DFT results

aqueous [Cu(C6H5O3)(H2O)4]⁺, octahedral, doublet, ligand bound by 1 carbonyl O and 1 phenolic O; ligand, in any protonation state: maltolate by B3LYP-D4/C-PCM with no outer waters => r(Cu–O_phenolic) 1.942 Å, bond length between Cu and the ligand's carbonyl O 1.991 Å, shortest Cu–OH2 bond length 2.039 Å, longest Cu–OH2 bond length 2.427 Å